Calculations on HfN(100)/SnF$_4$(001) with r2SCAN+rVV10 with HSE06 band edges (remark: this method failed a lab check: a barrier's change between two metals on one substrate) yield an n-type Schottky barrier of -0.0625 eV and a p-type Schottky barrier of 5.61 eV.